{"formula": "diamond cubic Si", "sg": "Fd-3m", "case": "interstitial Ti, charge +2, spin 1, about C3v symmetry, nucleus: Ti with 10 Si at 2.48 to 2.81 Å, part of the defect and with the most spin", "xc": "r²SCAN on HSE06 geometries", "net spin within the atom's Voronoi cell [electrons]": 1.234}